First-principles data

| compound | space group | theory | incompressibility [GPa] |
|---|---|---|---|
| Mg2SnSiN4 | Pmn21 | r2SCAN meta-GGA | 158 |
| La₃RuAg | Cmcm | r2SCAN+rVV10 | 41 |